Crystal; System; Method; Remark; Mean length of the stretching bonds [Å]; Cartesian force constant between the bond's two atoms (along the bond) [eV/Å²]; Share of the named motion in the band [%]
α-cristobalite SiO2(101) with 4.9 single silanols per nm²; "band of the antisymmetric N-C stretch of CH3 bonded to N (mixed with the rock of CH3 bonded to N; one mode per cell) at the reacting site after the step O-H* + SiMe2(NMe2)2 → O-SiMe2(NMe2)* + HNMe2, 1.6 nm² cell"; r2SCAN+rVV10; the product may have lower forms; 1.469; 18.8; 60